DFT results

Within r²SCAN, silver lutetium selenide (AgLuSe₂) (space group No. 19) is found to have a m_e* of 0.80 mₑ.
ordered PtSe₀.₅S₁.₅ (space group No. 166) was studied in r2SCAN+rVV10 (remark: without LO-TO splitting), where its maximum zone-center phonon frequency (no LO-TO splitting) equals 346 1/cm.
Within r²SCAN, rubidium gallium chromium iodide (Rb₂GaCrI₆) (space group No. 2) is found to have a calculated electronic band gap of 0.98 eV.
Within r2SCAN+rVV10, lithium strontium phosphide (LiSrP) (space group No. 62) (gap: HSE06, wavelength: 589, thickness: 500) is found to have a calculated Kane energy parameter of the lowest vertical band-to-band transition of 0.00 eV.
Within HSE, K2 O7 Si2 Sn2 (space group No. 164) is found to have a calculated electronic band gap of 3.18 eV.
Within r²SCAN, barium silver telluride (BaAg₂Te₂) (space group No. 12) is found to have a volume of 31.3 Å³ per atom.
Within r²SCAN, NaTl-type LiZn (space group Fd-3m) is found to have an intrinsic resistivity at 300 K of 7.5 μΩ-cm.
SbIO2F4 (space group C2) was studied in r2SCAN+D4, where its magnetization M equals 0.00 μB/atom.